- Nb5Mn in P4/mmm, neutral Mn vacancy, 24-atom cell, Nb-rich: HSE (remark: doubtful: it includes the strain energy of another functional's geometry) defect formation enthalpy ΔH_f 2.6 eV
- In₂GaAlP₄ in Pc, neutral phosphorus monovacancy (next to 1 Al, 2 Ga and 1 In), 32-atom simulation cell, with respect to the elemental phases: GGA-PBEsol (remark: doubtful) defect formation enthalpy ΔH_f 3.1 eV